Relaxed structures from a DFT study of Mo on Si's site at the Si core of the basal 30° Shockley partial in SiC (P63mc)

They can include metastable forms and reference structures, such as a clean host or a free molecule. Learned potentials proposed many of the starting structures, and made any amorphous part.

The defect in the dipole's cell (C448MoSi447, net moment 2 μB), relaxed in r2SCAN:
896
Lattice="19.1785 -20.1684 -0.681 18.2296 20.1684 0.7312 0 0 12.3107" pbc="T T T"
C 20.701 -0.313 0.019
Si 11.868 0.265 0.049
Si 17.143 0.311 0.036
Si 20.813 -2.201 0.14
C 15.393 -0.33 0.091
C 17.273 -17.957 0.187
Si 20.836 -17.333 0.192
C 20.888 -15.442 0.246
C 20.895 -5.356 0.246
Si 19.103 -4.73 0.233
C 19.048 -2.835 0.163
C 24.412 -2.83 0.196
Si 15.49 -2.219 0.196
Si 26.19 -2.178 0.229
C 15.554 -15.433 0.281
Si 19.115 -14.809 0.257
C 19.142 -12.913 0.289
C 24.502 -12.928 0.313
Si 15.586 -12.287 0.323
Si 20.926 -12.29 0.29
C 15.593 -10.402 0.325
C 20.932 -10.399 0.303
Si 17.37 -9.772 0.302
Si 22.714 -9.765 0.324
C 17.362 -7.879 0.286
C 22.705 -7.864 0.319
Si 15.583 -7.26 0.3
Si 20.918 -7.246 0.286
C 15.562 -5.375 0.274
Si 13.781 -4.755 0.313
Si 24.463 -4.714 0.284
C 13.741 -2.862 0.278
Si 10.249 -2.318 0.338
C 13.807 -12.901 0.363
C 10.258 -10.387 0.428
C 26.288 -10.406 0.385
Si 12.038 -9.772 0.376
C 12.033 -7.89 0.357
Si 10.253 -7.284 0.418
Si 26.284 -7.217 0.393
C 10.249 -5.412 0.422
C 26.278 -5.306 0.362
Si 28.071 -9.772 0.451
C 28.066 -7.86 0.476
Si 8.479 -4.784 0.496
Si 29.896 -4.711 0.546
C 8.486 -2.906 0.535
C 31.675 -5.355 0.594
C 29.943 -2.82 0.608
Si 4.998 -2.221 0.649
Si 8.667 0.248 0.592
C 3.22 -2.845 0.664
Si 31.755 -2.191 0.686
C 5.074 -0.327 0.747
C 31.892 -0.295 0.835
Si 3.326 0.312 0.775
Si 35.425 0.321 0.833
Si 30.144 0.347 0.897
C 3.426 2.202 0.871
Si 7.051 2.787 0.937
C 8.848 2.114 0.989
C 30.212 2.25 1.016
Si 33.743 2.846 0.955
C 7.09 4.684 0.995
Si 5.304 5.337 0.963
Si 7.112 7.858 1.04
Si 10.698 5.296 1.123
Si 32.02 5.377 1.067
C 10.69 7.21 1.124
Si 28.489 2.98 1.155
C 28.498 4.842 1.174
Si 26.713 5.427 1.246
C 26.71 7.304 1.235
Si 12.473 7.851 1.206
Si 28.49 7.909 1.175
C 12.465 9.752 1.216
Si 24.926 10.401 1.229
C 24.929 12.282 1.224
Si 12.474 12.919 1.247
C 24.988 2.254 1.321
C 12.497 4.683 1.26
C 23.178 4.757 1.327
Si 16.077 5.349 1.33
Si 21.401 5.375 1.347
C 16.052 7.245 1.285
C 21.382 7.267 1.312
Si 17.828 7.876 1.306
Si 23.152 7.901 1.288
C 17.818 9.765 1.293
C 23.149 9.78 1.268
Si 14.249 10.388 1.261
Si 19.597 10.4 1.293
C 14.254 12.289 1.281
C 19.604 12.293 1.3
Si 17.828 12.915 1.307
Si 23.158 12.91 1.27
C 17.853 14.804 1.337
C 23.174 14.792 1.3
Si 16.082 15.438 1.336
Si 21.41 15.431 1.336
C 14.34 2.189 1.425
C 19.703 2.216 1.435
Si 12.524 2.785 1.356
Si 17.916 2.837 1.432
Si 23.215 2.868 1.38
C 17.864 4.726 1.362
C 16.134 17.333 1.396
Si 17.924 17.964 1.414
Si 19.802 0.32 1.544
Si 25.047 0.344 1.477
C 18.006 19.859 1.492
C 18.055 -0.322 1.58
C 23.314 -0.3 1.553
Si 14.451 0.298 1.604
C 19.933 -17.959 1.716
Si 18.169 -17.328 1.734
C 16.391 -2.846 1.735
C 21.721 -2.826 1.703
Si 18.147 -2.211 1.691
Si 23.49 -2.186 1.7
C 12.662 -0.351 1.696
C 18.217 -15.439 1.79
Si 16.449 -14.804 1.82
Si 21.793 -14.815 1.795
C 21.819 -12.917 1.827
Si 18.253 -12.289 1.833
C 18.26 -10.401 1.84
Si 20.039 -9.768 1.839
C 14.695 -7.879 1.848
C 20.03 -7.873 1.827
Si 18.247 -7.253 1.818
C 18.224 -5.365 1.783
C 23.577 -5.344 1.827
Si 16.44 -4.739 1.795
Si 21.778 -4.721 1.781
C 27.196 -2.739 1.831
Si 12.827 -2.234 1.809
C 16.472 -12.912 1.853
Si 12.926 -12.271 1.914
Si 23.607 -12.295 1.85
C 12.929 -10.394 1.906
C 23.609 -10.398 1.87
Si 14.704 -9.769 1.867
Si 25.393 -9.763 1.915
C 25.387 -7.852 1.922
Si 12.913 -7.265 1.884
Si 23.595 -7.236 1.865
C 12.894 -5.378 1.869
Si 11.113 -4.757 1.945
Si 27.186 -4.666 1.912
Si 9.364 -9.772 1.976
C 9.362 -7.896 1.963
Si 7.589 -7.275 2.023
Si 28.965 -7.23 2.034
C 7.598 -5.4 2.046
C 11.066 -2.831 1.952
C 28.973 -5.327 2.051
Si 5.838 -4.749 2.105
Si 7.665 -2.259 2.117
Si 29.039 -2.162 2.134
Si 32.582 -4.724 2.156
C 5.876 -2.856 2.163
C 32.634 -2.827 2.222
Si 2.349 -2.209 2.213
C 7.827 -0.367 2.195
Si 34.433 -2.201 2.262
C 2.421 -0.314 2.291
Si 0.67 0.319 2.312
Si 6.026 0.287 2.276
Si 27.591 0.551 2.274
C 29.24 -0.288 2.423
C 34.526 -0.306 2.361
Si 32.767 0.33 2.395
C 6.126 2.174 2.443
Si 4.345 2.82 2.428
C 32.85 2.221 2.491
C 4.395 4.713 2.486
Si 9.781 2.727 2.62
Si 31.098 2.865 2.559
C 9.791 4.645 2.626
C 31.129 4.754 2.613
Si 8.001 5.308 2.559
C 8.008 7.22 2.585
C 27.613 2.363 2.701
Si 29.375 5.427 2.699
C 29.38 7.303 2.708
Si 9.793 7.848 2.653
C 9.787 9.753 2.68
Si 11.57 10.39 2.745
Si 25.848 2.92 2.828
C 25.826 4.794 2.801
Si 13.395 5.328 2.801
Si 24.053 5.4 2.849
C 13.375 7.23 2.761
C 24.043 7.285 2.823
Si 15.154 7.865 2.812
Si 20.493 7.886 2.849
Si 25.818 7.906 2.78
C 15.144 9.758 2.807
C 20.486 9.771 2.831
C 25.815 9.78 2.76
Si 16.926 10.394 2.829
Si 22.262 10.404 2.811
C 11.569 12.297 2.771
C 16.932 12.291 2.842
C 22.267 12.292 2.812
Si 15.153 12.914 2.829
Si 20.495 12.915 2.839
C 11.607 2.135 2.898
C 22.35 2.231 2.94
C 15.191 4.713 2.87
C 20.525 4.737 2.898
Si 18.744 5.361 2.894
C 18.72 7.256 2.852
C 15.179 14.807 2.859
C 20.517 14.802 2.869
Si 18.75 15.436 2.886
C 18.796 17.33 2.942
C 26.045 -0.248 3.013
C 17.036 2.206 2.98
Si 15.238 2.824 2.953
Si 20.573 2.849 2.96
C 15.402 -0.334 3.135
C 20.688 -0.312 3.106
Si 17.147 0.31 3.094
Si 22.431 0.335 3.065
C 19.045 -2.835 3.245
Si 20.809 -2.2 3.221
C 17.273 -17.956 3.263
Si 20.838 -17.333 3.267
C 20.89 -15.442 3.323
Si 19.116 -14.809 3.333
C 15.562 -5.375 3.348
C 20.893 -5.356 3.326
Si 19.102 -4.73 3.312
C 13.742 -2.866 3.335
C 24.442 -2.791 3.271
Si 15.49 -2.222 3.261
Si 26.23 -2.119 3.292
Si 11.791 0.255 3.297
C 15.556 -15.432 3.358
C 13.809 -12.901 3.441
C 19.142 -12.913 3.366
C 24.5 -12.925 3.391
Si 15.587 -12.286 3.399
Si 20.926 -12.29 3.368
C 15.594 -10.402 3.399
C 20.932 -10.399 3.381
Si 17.37 -9.771 3.379
Si 22.713 -9.766 3.403
C 12.033 -7.89 3.434
C 17.362 -7.879 3.362
C 22.704 -7.866 3.399
Si 15.583 -7.26 3.377
Si 20.917 -7.246 3.365
C 26.279 -5.307 3.441
Si 13.782 -4.757 3.386
Si 24.476 -4.694 3.361
C 10.256 -10.386 3.506
C 26.288 -10.406 3.463
Si 12.037 -9.772 3.452
Si 28.07 -9.771 3.529
Si 10.253 -7.285 3.486
Si 26.283 -7.217 3.472
C 10.248 -5.415 3.493
C 28.066 -7.86 3.554
Si 8.476 -4.79 3.585
Si 29.891 -4.7 3.622
C 8.474 -2.916 3.646
Si 10.229 -2.316 3.599
C 31.671 -5.351 3.671
C 3.221 -2.844 3.735
C 29.93 -2.801 3.684
Si 5 -2.221 3.718
Si 31.745 -2.187 3.765
C 5.084 -0.327 3.791
Si 3.331 0.312 3.831
Si 8.594 0.262 3.841
C 31.847 -0.292 3.917
Si 35.427 0.322 3.909
C 3.429 2.202 3.946
Si 30.084 0.357 3.985
Si 7.037 2.802 4.022
Si 33.743 2.848 4.032
Si 5.3 5.342 4.042
C 8.812 2.138 4.086
C 30.202 2.243 4.1
C 7.082 4.694 4.075
Si 32.022 5.378 4.144
Si 7.111 7.858 4.118
C 10.218 -0.506 4.161
Si 28.47 2.923 4.225
C 28.485 4.801 4.244
Si 10.7 5.296 4.197
C 10.691 7.21 4.2
C 12.503 4.688 4.331
Si 26.712 5.416 4.321
C 26.71 7.297 4.312
Si 12.473 7.851 4.284
Si 28.488 7.911 4.252
C 12.465 9.752 4.294
C 23.149 9.778 4.345
Si 14.249 10.389 4.339
Si 24.926 10.402 4.306
C 24.929 12.283 4.3
Si 12.471 12.922 4.324
Si 23.159 12.91 4.346
C 24.995 2.263 4.397
Si 12.537 2.796 4.427
C 17.863 4.725 4.44
C 23.181 4.755 4.404
Si 16.075 5.348 4.408
Si 21.403 5.374 4.424
C 16.052 7.245 4.363
C 21.384 7.266 4.389
Si 17.827 7.876 4.384
Si 23.154 7.898 4.364
C 17.818 9.765 4.371
Si 19.596 10.399 4.371
C 14.253 12.29 4.358
C 19.604 12.292 4.378
Si 17.828 12.915 4.385
C 17.853 14.804 4.415
C 23.174 14.793 4.373
Si 16.082 15.437 4.413
Si 21.41 15.432 4.411
Si 25.109 0.371 4.514
C 14.356 2.191 4.498
C 19.701 2.216 4.514
Si 17.913 2.835 4.511
Si 23.221 2.867 4.454
C 16.135 17.332 4.472
Si 17.924 17.964 4.491
C 23.359 -0.288 4.601
Si 19.791 0.32 4.625
C 18.006 19.859 4.57
C 18.037 -0.32 4.663
Si 14.536 0.297 4.666
C 19.937 -17.96 4.793
Si 18.171 -17.328 4.81
C 16.381 -2.842 4.815
C 21.73 -2.821 4.777
Si 18.14 -2.209 4.77
Si 23.502 -2.175 4.771
C 12.846 -0.366 4.753
C 18.219 -15.439 4.867
Si 16.45 -14.803 4.897
Si 21.79 -14.812 4.873
C 16.473 -12.91 4.93
C 21.818 -12.914 4.905
Si 18.253 -12.289 4.911
Si 23.606 -12.295 4.929
C 18.26 -10.401 4.917
C 23.61 -10.398 4.948
Si 14.708 -9.775 4.944
Si 20.039 -9.768 4.917
C 14.706 -7.892 4.925
C 20.029 -7.872 4.905
Si 18.245 -7.252 4.896
Si 23.597 -7.233 4.94
C 12.927 -5.417 4.946
C 18.221 -5.364 4.862
C 23.58 -5.337 4.899
Si 16.435 -4.737 4.874
Si 21.782 -4.717 4.857
C 27.194 -2.733 4.905
Si 12.873 -2.261 4.883
Si 12.926 -12.272 4.989
C 12.929 -10.394 4.984
Si 25.393 -9.762 4.993
C 9.364 -7.888 5.041
C 25.387 -7.851 5
Si 12.93 -7.285 4.962
Si 11.154 -4.837 5.019
Si 27.186 -4.661 4.986
C 11.167 -3.008 5.021
Si 9.365 -9.767 5.053
Si 7.588 -7.276 5.102
Si 28.964 -7.228 5.11
C 7.59 -5.404 5.126
C 28.972 -5.323 5.127
Si 5.829 -4.755 5.183
Si 32.583 -4.724 5.231
C 5.843 -2.869 5.242
Si 7.602 -2.251 5.199
Si 29.02 -2.148 5.217
C 32.637 -2.828 5.294
Si 2.356 -2.209 5.291
Si 34.435 -2.201 5.335
C 7.615 -0.358 5.295
C 2.442 -0.313 5.366
C 34.527 -0.306 5.43
Si 0.68 0.318 5.388
Si 5.929 0.303 5.367
C 29.156 -0.261 5.504
Si 32.771 0.332 5.455
C 6.102 2.188 5.524
Si 4.334 2.831 5.508
C 32.85 2.222 5.564
Si 31.098 2.866 5.63
C 4.389 4.72 5.564
Si 8.003 5.309 5.636
Si 9.8 2.74 5.688
C 9.797 4.652 5.702
C 31.129 4.754 5.686
C 8.008 7.221 5.663
Si 9.793 7.847 5.731
C 27.589 2.371 5.781
Si 29.373 5.422 5.76
C 13.374 7.228 5.84
C 29.379 7.299 5.777
C 9.787 9.753 5.757
C 25.816 9.781 5.837
Si 11.569 10.391 5.823
C 11.569 12.298 5.848
C 10.244 -0.515 5.9
Si 25.836 2.93 5.905
C 25.822 4.799 5.882
Si 13.393 5.325 5.882
Si 24.051 5.402 5.927
C 18.721 7.255 5.929
C 24.042 7.286 5.901
Si 15.153 7.865 5.889
Si 20.494 7.885 5.926
Si 25.818 7.906 5.856
C 15.143 9.758 5.884
C 20.486 9.771 5.908
Si 16.925 10.394 5.907
Si 22.262 10.404 5.888
C 16.932 12.29 5.919
C 22.269 12.293 5.889
Si 15.153 12.914 5.907
Si 20.496 12.916 5.916
C 15.179 14.806 5.936
C 20.519 14.803 5.946
C 11.637 2.154 5.957
C 22.359 2.23 6.016
Si 15.234 2.823 6.034
Si 20.577 2.847 6.036
C 15.189 4.712 5.95
C 20.528 4.736 5.975
Si 18.745 5.361 5.97
Si 18.751 15.436 5.963
C 18.801 17.331 6.019
C 25.945 -0.286 6.064
Si 22.456 0.336 6.126
Si 27.588 0.552 6.145
C 17.033 2.206 6.062
C 15.393 -0.33 6.247
C 20.705 -0.311 6.175
Si 11.868 0.265 6.204
Si 17.142 0.311 6.192
C 17.274 -17.956 6.338
Si 20.837 -17.332 6.347
C 19.05 -2.834 6.319
C 24.43 -2.801 6.349
Si 20.815 -2.199 6.296
C 15.556 -15.432 6.434
C 20.889 -15.442 6.402
Si 19.115 -14.808 6.412
C 19.142 -12.913 6.444
Si 20.926 -12.29 6.446
C 17.362 -7.879 6.441
Si 20.918 -7.245 6.442
C 15.561 -5.375 6.429
C 20.895 -5.354 6.402
Si 19.104 -4.729 6.388
Si 24.472 -4.698 6.439
C 13.741 -2.862 6.433
Si 15.489 -2.219 6.352
Si 26.207 -2.139 6.362
C 13.808 -12.9 6.517
C 24.502 -12.928 6.469
Si 15.587 -12.286 6.478
C 15.593 -10.402 6.48
C 20.932 -10.399 6.458
C 26.288 -10.406 6.54
Si 12.037 -9.772 6.531
Si 17.37 -9.771 6.458
Si 22.714 -9.764 6.48
C 12.033 -7.89 6.512
C 22.705 -7.863 6.476
Si 15.582 -7.26 6.455
Si 26.284 -7.214 6.549
C 26.279 -5.302 6.518
Si 13.781 -4.755 6.469
Si 10.249 -2.318 6.493
C 10.257 -10.387 6.582
Si 28.071 -9.771 6.606
C 28.066 -7.859 6.631
Si 10.253 -7.284 6.573
C 10.249 -5.412 6.578
C 31.674 -5.352 6.748
Si 8.479 -4.784 6.651
Si 29.895 -4.702 6.694
C 8.486 -2.906 6.691
C 29.941 -2.803 6.749
Si 8.667 0.248 6.747
C 3.22 -2.845 6.819
Si 4.998 -2.221 6.805
Si 31.756 -2.193 6.836
C 5.074 -0.327 6.903
Si 3.327 0.312 6.93
C 31.886 -0.297 6.978
Si 30.148 0.345 7.048
Si 35.429 0.322 6.98
C 3.426 2.202 7.026
C 8.848 2.114 7.145
Si 7.051 2.787 7.093
Si 33.745 2.849 7.106
Si 5.304 5.337 7.119
C 30.206 2.245 7.172
C 7.09 4.684 7.151
Si 32.022 5.379 7.218
Si 7.112 7.859 7.196
Si 28.484 2.975 7.293
C 28.493 4.831 7.317
Si 10.698 5.296 7.278
C 10.69 7.21 7.279
Si 28.489 7.909 7.326
C 12.497 4.683 7.415
Si 26.712 5.422 7.399
C 16.052 7.245 7.44
C 26.71 7.3 7.389
Si 12.473 7.852 7.362
Si 23.154 7.898 7.442
C 12.465 9.752 7.371
C 17.818 9.765 7.448
C 23.149 9.777 7.422
Si 14.249 10.389 7.417
Si 19.597 10.399 7.448
Si 24.926 10.401 7.384
C 14.254 12.29 7.436
C 24.928 12.282 7.379
Si 12.473 12.921 7.401
Si 23.158 12.909 7.425
C 24.998 2.253 7.479
Si 12.524 2.786 7.511
Si 23.222 2.866 7.535
C 17.865 4.726 7.517
C 23.182 4.754 7.483
Si 16.077 5.349 7.485
Si 21.404 5.373 7.502
C 21.384 7.265 7.467
Si 17.828 7.876 7.461
C 19.604 12.293 7.455
Si 17.828 12.915 7.462
C 17.854 14.804 7.492
C 23.174 14.792 7.456
Si 16.082 15.437 7.49
Si 21.41 15.431 7.491
C 16.135 17.333 7.547
Si 25.074 0.355 7.608
C 14.34 2.189 7.581
C 19.704 2.216 7.589
Si 17.916 2.837 7.587
Si 17.925 17.964 7.567
C 18.009 19.859 7.642
C 18.056 -0.322 7.735
C 23.343 -0.297 7.696
Si 19.803 0.321 7.698
Si 18.148 -2.21 7.846
Si 14.45 0.298 7.759
C 19.933 -17.959 7.871
Si 18.169 -17.328 7.888
C 18.217 -15.439 7.945
C 18.224 -5.365 7.939
Si 21.781 -4.719 7.935
C 16.392 -2.846 7.891
C 21.729 -2.823 7.857
Si 23.501 -2.182 7.854
C 12.662 -0.351 7.852
Si 16.449 -14.804 7.975
Si 21.793 -14.816 7.95
C 16.472 -12.911 8.008
C 21.819 -12.917 7.983
Si 18.253 -12.289 7.988
Si 23.607 -12.295 8.005
C 18.26 -10.401 7.995
C 23.61 -10.398 8.025
Si 14.704 -9.769 8.022
Si 20.039 -9.768 7.994
C 14.695 -7.879 8.003
C 20.03 -7.872 7.982
Si 12.913 -7.265 8.039
Si 18.247 -7.253 7.974
Si 23.597 -7.232 8.019
C 12.894 -5.378 8.024
C 23.581 -5.336 7.98
Si 16.44 -4.739 7.95
C 27.208 -2.722 7.98
Si 12.827 -2.234 7.965
Si 12.927 -12.269 8.067
C 12.93 -10.393 8.061
Si 9.365 -9.772 8.131
Si 25.394 -9.762 8.07
C 9.362 -7.897 8.118
C 25.387 -7.85 8.077
Si 11.113 -4.757 8.1
Si 27.191 -4.657 8.062
C 11.066 -2.831 8.107
Si 7.589 -7.275 8.178
Si 28.965 -7.229 8.187
C 7.598 -5.4 8.201
C 28.975 -5.325 8.201
Si 5.838 -4.749 8.26
Si 32.584 -4.726 8.309
C 5.876 -2.856 8.318
Si 7.665 -2.259 8.272
Si 29.058 -2.166 8.291
C 32.64 -2.829 8.371
Si 2.349 -2.209 8.369
Si 34.438 -2.202 8.413
C 7.827 -0.367 8.351
C 2.421 -0.314 8.446
Si 6.026 0.287 8.431
C 34.539 -0.306 8.505
Si 0.669 0.319 8.466
Si 32.788 0.332 8.533
Si 27.647 0.55 8.513
C 29.29 -0.297 8.592
C 6.126 2.174 8.599
C 32.854 2.223 8.638
Si 4.345 2.819 8.583
C 4.395 4.712 8.641
Si 31.103 2.868 8.708
Si 8.001 5.308 8.714
C 8.008 7.22 8.74
Si 9.781 2.727 8.775
C 9.791 4.645 8.781
C 31.131 4.757 8.762
Si 29.379 5.433 8.841
Si 9.793 7.848 8.808
C 9.787 9.753 8.835
C 27.624 2.374 8.859
C 13.375 7.23 8.916
C 29.381 7.306 8.855
Si 25.818 7.907 8.934
C 25.815 9.78 8.915
Si 11.57 10.39 8.9
C 11.57 12.298 8.926
Si 25.852 2.919 8.988
C 15.191 4.713 9.025
C 25.829 4.792 8.959
Si 13.395 5.328 8.956
Si 18.744 5.361 9.048
Si 24.054 5.399 9.005
C 18.72 7.255 9.007
C 24.044 7.284 8.979
Si 15.154 7.865 8.967
Si 20.493 7.885 9.003
C 15.144 9.758 8.962
C 20.486 9.771 8.986
Si 16.926 10.394 8.984
Si 22.262 10.404 8.966
C 16.933 12.29 8.997
C 22.267 12.292 8.967
Si 15.154 12.914 8.984
Si 20.495 12.915 8.994
C 15.181 14.806 9.014
C 20.517 14.802 9.024
Si 18.749 15.436 9.041
C 11.607 2.135 9.053
C 17.036 2.206 9.135
C 22.353 2.231 9.093
Si 15.238 2.824 9.108
Si 20.574 2.848 9.114
C 20.526 4.737 9.053
C 18.796 17.33 9.097
C 26.062 -0.248 9.169
Si 17.148 0.31 9.249
Si 22.44 0.336 9.212
C 15.402 -0.334 9.29
C 20.695 -0.312 9.255
C 17.274 -17.957 9.418
Si 20.837 -17.333 9.423
C 19.048 -2.834 9.399
C 24.449 -2.789 9.427
Si 15.49 -2.222 9.417
Si 20.812 -2.2 9.375
Si 26.239 -2.122 9.45
C 15.555 -15.433 9.513
C 20.889 -15.443 9.479
Si 19.115 -14.809 9.489
C 19.142 -12.914 9.522
C 24.5 -12.925 9.546
Si 20.926 -12.291 9.523
C 20.932 -10.4 9.536
Si 17.37 -9.771 9.535
C 17.362 -7.879 9.517
Si 15.583 -7.26 9.533
Si 20.917 -7.246 9.519
C 15.562 -5.375 9.504
C 20.894 -5.355 9.48
Si 13.782 -4.757 9.541
Si 19.103 -4.729 9.467
Si 24.478 -4.693 9.516
C 13.742 -2.866 9.49
Si 11.791 0.255 9.452
C 13.808 -12.9 9.595
Si 15.587 -12.286 9.555
C 15.593 -10.402 9.555
C 26.288 -10.406 9.618
Si 12.038 -9.772 9.607
Si 22.713 -9.766 9.557
C 12.034 -7.89 9.59
C 22.704 -7.866 9.552
Si 10.253 -7.285 9.642
Si 26.285 -7.215 9.626
C 10.248 -5.415 9.648
C 26.283 -5.301 9.594
C 10.257 -10.386 9.661
Si 28.071 -9.771 9.683
C 28.067 -7.859 9.708
Si 8.476 -4.79 9.74
C 31.677 -5.358 9.826
Si 29.899 -4.715 9.771
C 8.474 -2.917 9.802
C 29.951 -2.827 9.827
Si 10.229 -2.316 9.754
C 3.22 -2.844 9.891
Si 5 -2.221 9.874
Si 31.763 -2.191 9.915
C 5.083 -0.327 9.946
Si 3.33 0.312 9.987
Si 8.594 0.262 9.996
C 31.912 -0.296 10.055
Si 30.169 0.343 10.111
Si 35.429 0.321 10.063
C 3.429 2.202 10.101
C 8.812 2.138 10.241
C 30.218 2.243 10.25
Si 7.036 2.802 10.178
Si 33.744 2.847 10.186
C 7.082 4.694 10.23
Si 5.3 5.342 10.197
C 10.218 -0.506 10.316
Si 32.021 5.379 10.298
Si 7.111 7.858 10.273
Si 28.495 2.963 10.361
C 28.498 4.83 10.389
Si 10.7 5.296 10.352
C 10.691 7.21 10.355
Si 12.473 7.851 10.439
Si 28.489 7.911 10.406
C 12.465 9.751 10.449
C 12.503 4.688 10.486
Si 26.714 5.423 10.477
C 16.052 7.245 10.518
C 21.383 7.267 10.544
C 26.711 7.301 10.467
Si 17.827 7.876 10.539
Si 23.152 7.901 10.519
C 17.818 9.765 10.526
C 23.149 9.779 10.499
Si 14.25 10.388 10.494
Si 19.596 10.399 10.526
Si 24.926 10.402 10.461
C 14.255 12.288 10.513
C 19.604 12.293 10.533
C 24.929 12.283 10.456
Si 12.475 12.918 10.479
Si 17.828 12.915 10.541
Si 23.159 12.91 10.501
C 23.174 14.793 10.528
C 24.992 2.266 10.554
Si 12.537 2.795 10.582
Si 23.216 2.869 10.61
C 17.863 4.725 10.595
C 23.179 4.758 10.56
Si 16.075 5.348 10.563
Si 21.402 5.375 10.579
C 17.853 14.804 10.571
Si 16.082 15.437 10.568
Si 21.41 15.432 10.566
C 16.135 17.333 10.627
Si 17.924 17.963 10.646
Si 25.101 0.369 10.675
C 14.357 2.191 10.653
C 19.701 2.215 10.668
Si 17.913 2.835 10.665
C 18.008 19.859 10.725
C 18.038 -0.32 10.816
C 23.349 -0.29 10.754
Si 14.536 0.297 10.821
Si 19.793 0.319 10.777
C 19.936 -17.96 10.949
C 21.73 -2.822 10.931
Si 18.141 -2.209 10.924
Si 23.502 -2.179 10.929
C 12.847 -0.366 10.908
Si 18.17 -17.33 10.967
C 18.217 -15.44 11.023
Si 21.79 -14.812 11.029
C 18.221 -5.364 11.017
Si 16.435 -4.737 11.029
Si 21.782 -4.719 11.011
C 16.381 -2.842 10.969
Si 12.873 -2.261 11.038
Si 16.448 -14.805 11.053
C 16.471 -12.911 11.086
C 21.818 -12.915 11.061
Si 12.926 -12.271 11.146
Si 18.252 -12.29 11.066
Si 23.606 -12.295 11.084
C 12.93 -10.393 11.139
C 18.26 -10.401 11.073
C 23.61 -10.398 11.103
Si 14.708 -9.775 11.1
Si 20.038 -9.769 11.072
Si 25.394 -9.763 11.147
C 14.706 -7.892 11.081
C 20.029 -7.873 11.06
Si 12.93 -7.285 11.117
Si 18.246 -7.253 11.051
Si 23.596 -7.236 11.093
C 12.928 -5.418 11.101
C 23.579 -5.344 11.05
Si 27.19 -4.664 11.142
C 27.204 -2.727 11.069
Si 9.366 -9.768 11.209
C 9.365 -7.889 11.196
C 25.388 -7.851 11.154
Si 11.154 -4.837 11.174
C 11.167 -3.008 11.177
Si 7.588 -7.276 11.257
Si 28.965 -7.23 11.266
C 7.59 -5.404 11.281
C 28.976 -5.327 11.282
Si 5.828 -4.755 11.338
Si 32.583 -4.726 11.389
C 5.843 -2.869 11.397
Si 7.602 -2.251 11.354
Si 2.355 -2.209 11.447
Si 29.066 -2.187 11.359
C 32.638 -2.829 11.453
Si 34.436 -2.201 11.493
C 7.615 -0.358 11.451
C 2.44 -0.313 11.523
Si 0.678 0.317 11.545
Si 5.929 0.303 11.523
C 29.355 -0.348 11.612
C 34.536 -0.307 11.59
Si 32.784 0.33 11.618
C 6.101 2.188 11.679
C 32.855 2.221 11.72
Si 4.334 2.831 11.663
C 4.389 4.72 11.719
Si 9.8 2.74 11.843
Si 31.104 2.867 11.787
C 31.13 4.756 11.842
Si 8.003 5.309 11.791
C 8.008 7.22 11.818
C 27.6 2.51 11.932
C 9.797 4.652 11.858
Si 29.376 5.428 11.922
C 29.38 7.303 11.935
Si 9.793 7.847 11.886
C 9.787 9.753 11.912
C 25.813 4.82 12.038
Si 13.393 5.325 12.037
C 13.374 7.228 11.995
Si 15.154 7.864 12.045
Si 25.817 7.908 12.012
C 15.144 9.757 12.04
C 25.816 9.782 11.993
Si 11.57 10.39 11.978
Si 22.262 10.405 12.044
C 11.57 12.297 12.004
C 22.269 12.293 12.044
C 10.244 -0.515 12.056
Mo 27.593 0.523 12.053
C 11.638 2.154 12.113
Si 25.819 2.955 12.062
C 15.189 4.712 12.106
C 20.526 4.737 12.13
Si 18.744 5.361 12.126
Si 24.044 5.412 12.083
C 18.721 7.256 12.085
C 24.038 7.293 12.057
Si 20.493 7.886 12.081
C 20.486 9.772 12.064
Si 16.926 10.393 12.062
C 16.932 12.29 12.075
Si 15.154 12.913 12.062
Si 20.496 12.916 12.072
C 15.18 14.806 12.092
C 20.518 14.803 12.102
Si 18.751 15.436 12.119
C 17.034 2.206 12.217
C 22.354 2.231 12.171
Si 15.235 2.823 12.189
Si 20.574 2.848 12.191
C 18.799 17.331 12.175
C 25.821 -0.363 12.272
Si 22.449 0.335 12.285
